We ran HSE06 on r2SCAN+rVV10 geometries on scandium-doped wurtzite AlN (25% of cation sites) (σ = 0, Al$_{36}$Sc$_{12}$N$_{48}$ SQS (one configuration), lowest path found for P reversal of 48 f.u., no constraint on the path) and found that its calculated band gap (at the transition state) is 4.09 eV.

We ran r2SCAN+rVV10 on rescaled rev-vdW-DF2 geometries on one boron atom incorporated in gamma-phase TiAl at the aluminum lattice site 5.5 Å below the (110) surface terminated by aluminum (Miller indices in the 4-atom cell setting) (remark: the same calculation in rev-vdW-DF2 missed its lab check on pure metals; the slab may have a lower magnetic state) and found that its substitution energy (B taken from gaseous BH3 minus 3/2 H2, Al returned to solid Al) is 0.69 eV.